{"compound": "hexagonal O2W", "space_group": "P63/mmc, #194", "system": "temperature: 300, mass of: O, mass: 4.0", "method": "Boltzmann equation in r2SCAN+rVV10, with O's mass set to 4", "coherence fraction κ_C/(κ_P + κ_C) at room temperature from r2SCAN BTE calculations with one element's mass modified [%]": 0.02, "Γ_4ph/Γ_total of heat-carrying phonons at room temperature (r2SCAN, BTE, mass of one element changed) [%]": 1.5, "phonon mean free path at 50% cumulative lattice thermal conductivity at room temperature (BTE, r2SCAN, one element's mass changed) [nm]": 419.4, "BTE-calculated LTC along the a axis at room temperature using r2SCAN with one element assigned a different mass [W/m-K]": 487.91, "κ_L along b at room temperature (r2SCAN, phonon BTE, modified mass for one element) [W/m-K]": 487.91, "lattice thermal conductivity along the c axis at room temperature (BTE, r2SCAN, one element's mass modified) [W/m-K]": 3.43}
{"compound": "tetragonal Al2BeN4Si", "space_group": "I-4, #82", "system": "temperature: 300, grain: 20, mass of: Be, mass: 27.0", "method": "Boltzmann equation in r2SCAN, with Be's mass set to 27", "coherence fraction κ_C/(κ_P + κ_C) at room temperature from r2SCAN BTE calculations with one element's mass modified [%]": 0.00, "Γ_4ph/Γ_total of heat-carrying phonons at room temperature (r2SCAN, BTE, mass of one element changed) [%]": 2.0, "phonon mean free path at 50% cumulative lattice thermal conductivity at room temperature (BTE, r2SCAN, one element's mass changed) [nm]": 118.2, "BTE-calculated LTC along the a axis at room temperature using r2SCAN with one element assigned a different mass [W/m-K]": 84.82, "κ_L along b at room temperature (r2SCAN, phonon BTE, modified mass for one element) [W/m-K]": 84.82, "lattice thermal conductivity along the c axis at room temperature (BTE, r2SCAN, one element's mass modified) [W/m-K]": 76.81}